Calculated properties

Crystal	Symmetry	Method	V/N [Å3/atom]
FeCoSn2	P6/mmm	MACE-MPA-0 (machine-learned potential)	17